First-principles data

When GaRh<sub>4</sub>Sc<sub>3</sub> in R-3m is calculated with DFT (r2SCAN), the states at the Fermi level per eV per atom of its element (Sc 3d) is 0.17, the states at the Fermi level per eV per atom of its element (Rh 4d) is 0.081, the states at the Fermi level per eV per atom of its element (Ga 4s) is 0.012 and the states at the Fermi level per eV per atom of its element (Ga 4p) is 0.24.
When Ba4PbZr3O12 in Im-3m is calculated with DFT (r2SCAN), the formation energy is -3.18 eV per atom.
When PtMo<sub>2</sub>Ta<sub>3</sub> in P4/mmm is calculated with DFT (r2SCAN), the resistivity times mean free path along worst axis is 12.5 ×10⁻¹⁶ Ω m².
We ran DFT (r2SCAN) on AgMgY<sub>2</sub> in P4/mmm and found that its volume is 25.6 Å³ per atom.
We ran DFT (r2SCAN) on CuAu8Ga2 in C2/m and found that its states at the Fermi level per eV per atom of its element (Cu 3d) is 0.11, its states at the Fermi level per eV per atom of its element (Au 5d) is 0.079, its states at the Fermi level per eV per atom of its element (Ga 4s) is 0.098 and its states at the Fermi level per eV per atom of its element (Ga 4p) is 0.40.
We ran DFT (r2SCAN) on PbSr<sub>5</sub>O<sub>6</sub> in C2/m and found that its mean Bader basin volume (Sr) is 16.8 Å³, its mean Bader basin volume (Pb) is 22.8 Å³ and its mean Bader basin volume (O) is 16.6 Å³.
When LuTeBr in Pmmn is calculated with r2SCAN+rVV10 shifted to the HSE06 gap, the refractive index at 589 nm (along a) is 2.63, the refractive index at 589 nm (along b) is 2.88 and the refractive index at 589 nm (along c) is 2.40.
We ran DFT (r2SCAN) on V<sub>2</sub>TaB in Cmcm and found that its plasma frequency is 3.52 eV, its rms Fermi velocity is 2.93 ×10⁵ m/s, its resistivity times mean free path is 12.7 ×10⁻¹⁶ Ω m², its lowest plasma frequency is 2.74 eV, its highest plasma frequency is 3.95 eV and its resistivity times mean free path along best axis is 9.86 ×10⁻¹⁶ Ω m².
When Pd<sub>5</sub>Sc<sub>4</sub>Y in P4/mmm is calculated with DFT (r2SCAN), the bulk modulus is 116 GPa.
When RbNaHfCl6 in P-31c is calculated with r2SCAN+rVV10, the nearest neighbours (Hf–Cl) is 2.46 Å, the nearest neighbours (Na–Cl) is 2.76 Å and the nearest neighbours (Rb–Cl) is 3.23 Å.
We ran DFT (r2SCAN) on ZnPd<sub>4</sub>La<sub>2</sub>Ge<sub>3</sub> in P-4m2 and found that its quadrupole coupling size (Zn) is 9.65 MHz and its highest NQR line (Zn) is 2.90 MHz.
When NiZr<sub>4</sub>Ge in I422 is calculated with DFT (r2SCAN) (remark: metallic, and in good metals electrons carry most of the heat), the electronic thermal conductivity by Wiedemann Franz at 300 K is 7.4 W/(m K), the bulk over shear modulus is 3.56, the longitudinal sound speed is 4.84 km/s, the transverse sound speed is 2.19 km/s, the mean sound speed is 2.47 km/s, the Debye temperature is 274 K and the minimum lattice thermal conductivity is 0.71 W/(m K).
We ran DFT (r2SCAN) on Ti<sub>4</sub>C<sub>2</sub>ON in R-3m and found that its absorption of a small sphere in water (400 to 700 nm) is 21 μm²/μm³ and its absorption of a small sphere in water (700 to 1350 nm) is 9.0 μm²/μm³.
We ran r2SCAN+rVV10 on C<sub>12</sub>H<sub>16</sub>CoN<sub>6</sub>O<sub>2</sub>S<sub>2</sub> in P-1 and found that its bulk over shear modulus is 2.32, its longitudinal sound speed is 3.65 km/s, its transverse sound speed is 1.91 km/s, its mean sound speed is 2.14 km/s, its Debye temperature is 292 K and its minimum lattice thermal conductivity is 0.88 W/(m K).
We ran r2SCAN+rVV10 shifted to the HSE06 gap on SnMnS<sub>4</sub> in P2/m and found that its refractive index at 589 nm (perpendicular to the ab plane) is 3.31, its refractive index at 589 nm (along b) is 4.08 and its refractive index at 589 nm (along a) is 3.95.
We ran DFT (r2SCAN) on GaPt<sub>6</sub>Mn in P4/mmm and found that its mean Bader charge (Mn) is 1.13 e, its mean Bader charge (Pt) is -0.36 e and its mean Bader charge (Ga) is 1.00 e.
We ran r2SCAN+rVV10 on Tl<sub>6</sub>BrCl<sub>5</sub> in C2/m and found that its volume is 32.8 Å³ per atom.
When Ni<sub>2</sub>LaCa in R3m is calculated with r2SCAN+rVV10, the quadrupole coupling size (La) is 24.4 MHz and the highest NQR line (La) is 5.22 MHz.
When Mn<sub>2</sub>La<sub>2</sub>C<sub>3</sub> in C2/m is calculated with DFT (r2SCAN), the plasma frequency is 2.59 eV, the rms Fermi velocity is 2.96 ×10⁵ m/s, the resistivity times mean free path is 22.8 ×10⁻¹⁶ Ω m², the lowest plasma frequency is 1.81 eV, the highest plasma frequency is 3.38 eV and the resistivity times mean free path along best axis is 14.6 ×10⁻¹⁶ Ω m².
We ran DFT (r2SCAN) on GaCaN in P4/nmm and found that its shear modulus is 56.9 GPa, its Young's modulus is 139 GPa, its Poisson ratio is 0.22, its density is 4.32 g/cm³, its hydrostatic bulk modulus is 82.2 GPa and its universal anisotropy index is 0.19. Measurements on GaCaN (phase not stated) find a density of 4.268 g/cm³ (tetragonal, X-ray density).
We ran r2SCAN+U on Na<sub>2</sub>Fe<sub>3</sub>P<sub>3</sub>O<sub>12</sub> in C2/c and found that its bulk modulus is 117 GPa.
When Rh7Sn in Fm-3m is calculated with DFT (r2SCAN), the nearest neighbours (Rh–Rh) is 2.73 Å and the nearest neighbours (Rh–Sn) is 2.73 Å.
We ran hybrid DFT (HSE06) on CsAgPb2Cl6 in P1 and found that its calculated least direct gap is 3.81 eV, its calculated band gap with spin-orbit coupling is 2.73 eV and its calculated least direct gap with spin-orbit coupling is 2.85 eV.
We ran hybrid DFT (HSE06) on W<sub>4</sub>MgO<sub>12</sub> in P1 (remark: The relaxation evened out unequal bonds, which can close an insulator's gap, so this zero is probably false) and found that its sizes of the largest moments within atomic spheres (W) is 0.22 μB.